| formula | space group | system | method | result |
|---|---|---|---|---|
| Ba2YPdO6 | Fm-3m, no. 225 | scandium substitutional on yttrium (Sc(Y)), substitution level 1/4 | r2SCAN+SOC | density of states within about 0.4 eV of the Fermi energy 0.758 states/eV per atom |
| PtPdNi4 | F-43m | neutral Ni vacancy, 24-atom cell | PBEsol | density of states within about 0.4 eV of the Fermi energy 1.670 states/eV per atom; spin polarisation near the Fermi level -57.75 %; total spin magnetic moment of the cell 12.26 μB; largest atomic spin magnetic moment 0.750 μB |